Computed values

hafnium at the coincidence-lattice interface of copper (111) with the nitrogen-terminated (0001) face of WC-type TaN, Γ = 1/0.66 atoms/nm², 4:3 interface supercell, twisted by 30°, TaN lattice strained -0.6% and -0.6%; DFT (r2SCAN) (remark: not checked against measurements; an idealized interface, with no sites tried inside the TaN; may depend strongly on the coverage; the two sides sheared, so it depends on the coverage); energy change on moving the solute from a substitutional site in bulk Cu to the most stable segregation site -3.06 eV
selenium-doped AlAs (F-43m) with a dopant concentration of 3.4×10²⁰ atoms/cm³ (1.56% of the arsenic replaced), periodic neutral impurities, r2SCAN lattice of the undoped host, spin-orbit coupling neglected; DFT (r2SCAN) (remark: the same calculation in HSE06 missed its lab check); Fermi energy E_F above the valence-band maximum (VBM) 2.016 eV; electron optical effective mass 0.376 m_e; unscreened plasma frequency 1.12 eV
α-cristobalite SiO2(101) with 4.9 single silanols per nm², reaction Sn-O-H* + InMe3 → Sn-O-InMe2* + CH4 (next cycle's ligand exchange; following O-H* + SnCl4 → O-SnCl3* + HCl and then O-SnCl3* + H2O → O-SnCl2(OH)* + HCl and then O-SnCl2(OH)* + H2O → O-SnCl(OH)2* + HCl and then O-SnCl(OH)2* + H2O → O-Sn(OH)3* + HCl; the grafted Sn is bonded to one O and one OH of the surface), 1.63 nm² cell; r²SCAN+rVV10 (remark: the starting surface has a lower form); vacuum-referenced highest occupied level of the unreacted slab -7.86 eV; vacuum-referenced LUMO level of the slab prior to the reaction -2.91 eV
bare (11̄02) surface of α-Al₂O₃, surface Al atom (bonded to 5 O, and to O of the adsorbate; 0.2 Å below the adsorbate-free surface's top heavy atom; one of 2 alike) beside reacted acetic acid (split into C2H3O2 (on Al) and H (on O)), adsorbate coverage of 0.82 per nm²; PBEsol ΔSCF on r²SCAN+rVV10 geometries (remark: its calibration, in a metal, may not carry over; other products may be lower); Al 2p3/2 core-level binding energy (CLBE, from the surface's pre-adsorption vacuum level, aligned to one measured peak) 79.11 eV
the reaction RhCl(CO)* → RhCl* + CO* on Al/Rh-terminated RhAl(110) precovered with 4.0 Cl per nm², 1.01 nm² cell; rev-vdW-DF2 (remark: this method missed its lab check on clean surfaces' barriers; the layer rearranges into a higher form than its reference, and a lower one may exist; the barrier may be too high, as the path starts above the reactants' lowest state); E_a from the adsorbed reactant 1.05 eV
monoclinic Ga₂O₃, Sr atom occupying a Ga lattice site (SrGa), charge +2, spin 3/2, on the Ga site with 6 O at a mean 2.00 Å, about Cs symmetry, nucleus: Sr with 7 O at 2.33 to 2.76 Å, part of the defect, 2.38 Å from the atom with the most spin; r²SCAN on HSE06 geometries (remark: a lower, rearranged state exists; a state with opposed spins is lower; the ground state is unsure; the isotropic part lacks core polarization); isotropic HFC of ⁸⁷Sr -3.63 MHz; axial part (A∥ − A_iso)/2 of the ⁸⁷Sr hyperfine interaction -1.55 MHz
Mo(CH2CHCH2)4 adsorbed on Mo(110) precovered with 11.4 O per nm², 1.75 nm² cell; rev-vdW-DF2 (remark: this method missed its lab check on clean surfaces; the layer has a lower arrangement that the search missed); energy of adsorption (negative = exothermic) -1.05 eV
the gas-phase ligand exchange WH(O)F3 + BH3 → WH2(O)F2 + BH2F; transition-state theory with Eckart tunneling on CCSD(T)//ωB97X-D3(BJ) (remark: not checked against measurements; in ωB97M-V at 300 °C it's limited by collisions, so only an upper bound; overstated, as the saddle lies below the reactants; its basis overbinds saddles with such heavy atoms, so the barrier is probably too low); common logarithm of the high-pressure limiting rate coefficient in cm³ molecule⁻¹ s⁻¹ at 100 °C -9.2; common logarithm of the high-pressure limiting rate coefficient in cm³ molecule⁻¹ s⁻¹ at 200 °C -9.2; common logarithm of the high-pressure limiting rate coefficient in cm³ molecule⁻¹ s⁻¹ at 300 °C -9.2; common logarithm of the high-pressure limiting rate coefficient in cm³ molecule⁻¹ s⁻¹ at 400 °C -9.2
reaction Co(CO)₃(NO)* → Co(CO)₂(NO)* + CO* on Al/Co-terminated CoAl(110) precovered with 3.3 C₂H₅ per nm², supercell area of 0.91 nm²; harmonic transition-state theory on optB88-vdW//rev-vdW-DF2 (remark: the same calculation in rev-vdW-DF2 missed its lab check on clean surfaces' barriers; the saddle has no imaginary mode on a rigid slab; may be too fast, as any rise to the separated fragments isn't counted; further bonds break past the saddle); log10 of the forward rate constant in s⁻¹ at 200 °C 11.1; log10 of the forward rate constant in s⁻¹ at 300 °C 11.4; log10 of the forward rate constant in s⁻¹ at 400 °C 11.6; base-10 logarithm of the reaction probability per incident gas molecule at 300 °C, if not blocked by the layer 0.0
reaction Ni(CH2CHCH2)* → Ni* + CH2CHCH2* on Si-terminated NiSi2(111) precovered with 15.6 Ni per nm², supercell area of 1.15 nm²; harmonic transition-state theory on rev-vdW-DF2 (remark: this method missed its lab check on clean surfaces' barriers; the saddle has no imaginary mode on a rigid slab; DFT didn't follow the whole path); log10 of the forward rate constant in s⁻¹ at 200 °C 0.1; log10 of the forward rate constant in s⁻¹ at 300 °C 2.1; log10 of the forward rate constant in s⁻¹ at 400 °C 3.6; log10 of the backward rate constant in site⁻¹ s⁻¹ at 300 °C and unit coverages 7.6
HfN (Fm3̄m, cubic), randomly distributed F_N substitutional defects, concentration 6% on the nitrogen sublattice, 2.9 per 100 sites overall, frozen ions, orientationally averaged; PBEsol + Kubo-Greenwood; ρ_res 28.7 uOhm cm; ρ_res/c (c = defect concentration) 9.9 μΩ cm per % of sites
hexagonal La2O3 (P-3m1), N on O's site next to interstitial H, charge -1, spin 1/2, on the O site with 6 La at a mean 2.73 Å, about C3v symmetry, nucleus: La with 6 O at 2.36 to 2.78 Å, 1 H at 2.38 Å and 1 N at 2.83 Å, 2.38 Å from the atom with the most spin, mean of 3 alike; r²SCAN on HSE06 geometries (remark: hardly checked against measurements for such a metal; this charge is never the stable one; the orbital term is left out, and may be large; the isotropic part lacks core polarization); ¹³⁹La isotropic hyperfine coupling constant -10.1 MHz; axial component T of the ¹³⁹La A-tensor (A∥ = a_iso + 2T) 4.90 MHz
clean rutile GeO₂(110) surface, reaction Ge* + SiCl4(g) → [1 Si in Ge's place]* + GeCl4(g) at a top Ge atom (originally bonded to 5 O), 1.43 nm² supercell; r²SCAN+rVV10 (remark: not checked against measurements; sensitive to the slab's thickness); ΔE of the conversion reaction -1.09 eV
gaseous MoCpCl(CO), name: carbonylchloro(cyclopentadienyl)molybdenum; G0W0@ωB97X-D3(BJ)//ωB97X-D3(BJ) (remark: not checked against measurements); binding energy of occupied level 7, counted from the highest, with levels of like energy grouped 11.4 eV; binding energy of occupied level 8, counted from the highest, with levels of like energy grouped 12.0 eV; binding energy of occupied level 9, counted from the highest, with levels of like energy grouped 13.8 eV; binding energy of occupied level 10, counted from the highest, with levels of like energy grouped 14.0 eV; binding energy of occupied level 11, counted from the highest, with levels of like energy grouped 14.7 eV; binding energy of occupied level 12, counted from the highest, with levels of like energy grouped 15.0 eV
regular germanium-germanium bond close to the Ge(001)/nitrided GeO₂ interface, layer: amorphous GeO₂, distance from interface 2: 0.1 Å, bonded atoms: 3 Ge + 1 O; HISS (remark: one site in one model; not converged with the cell's size; the same calculation in HSE06 missed its lab check); U_eff (q = -1) -1.88 eV
5-atom Zn cluster on the Co(0001) surface, most stable configuration found, no reaction with the surface; RPBE (remark: the same calculation in r2SCAN+rVV10 missed its lab check; a larger cell may hold a lower, longer shape); energy gain per atom on clustering of isolated adatoms (positive if clustering is favorable) 0.09 eV; single-atom removal energy, referenced to an isolated adatom on the surface 0.17 eV; E/atom above the bulk metal -0.27 eV; cohesive energy per atom of the adsorbed cluster, including its bonding to the surface, vs. free atoms (positive = bound) 1.01 eV; energy required to break up into separate 3- and 2-atom clusters on the surface 0.28 eV
the gas-phase ligand exchange Zr(N(CH3)2)4 + Si2H6 → ZrH(N(CH3)2)3 + CH3N(CH3)SiH2SiH3; ωB97M-V//ωB97X-D3(BJ); ratio of the Eckart tunneling-corrected to the uncorrected rate constant for the highest TS at 100 °C 1; ratio of the Eckart tunneling-corrected to the uncorrected rate constant for the highest TS at 200 °C 1; ratio of the Eckart tunneling-corrected to the uncorrected rate constant for the highest TS at 300 °C 1; ratio of the Eckart tunneling-corrected to the uncorrected rate constant for the highest TS at 400 °C 1
SiH₂(CH₃)₂* dissociation into SiH₂CH₃* and CH₃* on W(110); r²SCAN+rVV10//rev-vdW-DF2 (remark: not checked against measurements); ΔE of reaction with adsorbates at infinite separation -0.76 eV
Os adatom on Zn(0001); r²SCAN+rVV10; adatom–Zn bond length (shortest) at the lowest-barrier diffusion transition state 2.39 angstrom; perpendicular height at the transition state for the most favourable hop, referenced to the clean surface's highest atom 1.67 angstrom; q_Bader(TS), lowest-barrier hop -0.53 e; adatom local spin magnetic moment, magnitude, by Hirshfeld analysis at the saddle of the minimum-barrier hop 1.75 μB
elementary step SiHCl₃(ads) → SiHCl₂(ads) + Cl(ads) on CH₂CHCH₂-precovered (2.9 nm⁻²) δ-Ni₂Si(100) with Ni termination, indexed in the b < a < c setting, supercell area of 1.05 nm²; rev-vdW-DF2 (remark: this method missed its lab check on clean surfaces' barriers; the layer rearranges into a higher form than its reference, and a lower one may exist; a pose with a barely broken bond is lower; an adsorbed state may be short-lived; the barrier may be too high, as the path starts above the reactants' lowest state); E_a from the adsorbed reactant 0.42 eV
O monovacancy near the interface of Al₂O₃-capped, In-terminated InP(001), 2.5 Å into the amorphous Al2O3 from interface 1, the upper cation-terminated (001) face of InP against Al2O3, at a site bonded to 3 Al; hybrid DFT (HSE06) (remark: one site in one model; shallow levels aren't counted; includes a wider rearrangement of the stack; a lower structure may be missing); charge state stable throughout the band gap of InP 2 e
WN (Pm-3m), Os on N's site, rich limits set by the pure elements or spontaneous vacancies, ignoring other compounds; RPBE on r²SCAN geometries (remark: not checked against measurements); Os impurity formation energy in the W-rich limit, referenced to bulk Os 2.50 eV; Os impurity formation energy in the N-rich limit, referenced to bulk Os 2.97 eV
cubic TiSrO₃, K atom occupying a Sr lattice site (KSr), atoms exchanged with reservoirs of the pure elements; r²SCAN with HSE06 band edges (remark: the perfect host is probably unstable at 0 K; not checked against measurements); formation energy for E_F in the middle of the band gap 3.67 eV; q minimizing the formation energy E_f(q) at E_F = E_g/2 above the VBM -1 e
wurtzite AlN (P63mc), Sc on Al's site next to Zr on Al's site, charge 0, spin 1/2, about C1 symmetry, nucleus: Al with 4 N at 1.86 to 1.91 Å, 3.08 Å from the atom with the most spin; hybrid DFT (HSE06) (remark: the isotropic part lacks core polarization); smallest-magnitude principal value of the ²⁷Al hyperfine tensor 4.92 MHz; principal ²⁷Al hyperfine coupling of second-largest magnitude -7.01 MHz; principal ²⁷Al hyperfine coupling of largest magnitude -7.17 MHz
(1̄11) face of monoclinic-phase HfO₂ hydroxylated to 2.3 terminal and 2.3 bridging OH nm⁻² with 2.3 coadsorbed H₂O nm⁻², C atom (in C6H19HfN3; bonded to 3 H and N; C-N 1.47 Å; one of 2 alike) of reacted Hf(NMe2)4 (split into C6H19HfN3 (with H from the slab, on Hf and O) and C2H7N (with H from the slab, with no bond to the surface)), adsorbate coverage of 0.76 per nm²; HSE06 ΔSCF on r²SCAN+rVV10 geometries (remark: not checked against measurements; other products may be lower); C 1s core-level shift (CLS) vs. C bonded to 3 H and N in gas-phase TDMAH, averaged over 8 such atoms 0.39 eV
HfO₂:(Sc,W) in the polar Pca2₁ phase, on 12.5% and 6.25% of cation sites respectively, stress-free, single Hf₂₆Sc₄W₂O₆₄ special quasirandom structure, lowest-barrier path found without constraints for polarization reversal in 32 formula units; HSE06 on r²SCAN+rVV10 geometries (remark: not checked against measurements); polarization reversal barrier 29.2 meV per formula unit
amorphous Al₂O₃ with an amorphous ZrO₂ overlayer, Zr atom (bonded to 6 O at 2.03 to 2.31 Å; 2.5 Å from the defect's centre; 4.1 Å into the amorphous ZrO2 from the interface) at an O vacancy (charge +1; spin moment 1 μB; 5.6 Å into the amorphous ZrO2 from the interface) in a stack; PBEsol ΔSCF on HSE06 geometries (remark: atoms' shifts narrowly missed their lab check; one small model of the interface; the mean of any spin-split line; includes a wider rearrangement of the stack); Zr 3d binding energy shift relative to the average inside the defect-free amorphous ZrO₂ -0.57 eV
NiCl₂(101̄4) plus one NiCl₂ unit, reaction Ni* + 2 Cl* + THF(g) → NiCl2(THF)(g) at the added Ni atom (originally bonded to 4 Cl), 1.44 nm² supercell; rev-vdW-DF2//r²SCAN+rVV10 (remark: not checked against measurements); overall reaction energy per removed atom 0.33 eV
Ge vacancy near the SiO₂/relaxed Si₀.₂₅Ge₀.₇₅(001) interface, at a depth of 9.0 Å in the Si₀.₂₅Ge₀.₇₅ from interface 2, with 3 Ge + 1 Si as nearest neighbors; TASK (remark: one site in one model; a nearby site is lower; a lower state of another sort isn't counted; not converged with the cell's size; the same calculation in HSE06 missed its lab check); E_t − E_v (-1/-2), Si₀.₂₅Ge₀.₇₅ 0.40 eV
monoclinic ZrO₂ (P2₁/c, monoclinic), N atom occupying an O lattice site complexed with a Nb atom occupying a Zr lattice site (NO–NbZr), charge-state-specific ground-state geometry; DFT (r2SCAN) (remark: the pair may not be bound; its two charges lie on unlike sites or axes; not checked against measurements); (-1/-2) CTL above the VBM 4.04 eV; pressure coefficient of ε(-1/-2) − E_V 27 meV/GPa; shift per unit pressure of the (-1/-2) trap depth measured from the conduction band edge, E_C − E_T -26 meV/GPa
chlorine substituting for nickel at the coincidence interface of NiAl(110) with N-terminated wurtzite-type AlN(0001̄), Γ = 1/0.93 atoms/nm², 8:11 interface supercell, twisted by 12.4°, AlN lattice strained 3.7% and -2.7%; DFT-PBEsol (remark: the same calculation in r2SCAN missed its lab check; an idealized interface, with no sites tried inside the AlN; a lower, rearranged form isn't counted; the conductor would break within itself first); Δ(2γ_int) per solute atom in the Rice-Wang model, solute on the NiAl fracture surface (negative = embrittling) -1.78 eV
wurtzite-structure AlN with 6.25% anion-site occupancy by oxygen and 2.08% charge-compensating metal-site vacancies, (0001) film at +2% biaxial strain, Al47N45O3 cell, lowest unconstrained path found for polarization reversal in 48 formula units; r²SCAN+rVV10 (remark: not checked against measurements); polarization reversal barrier 75.0 meV per formula unit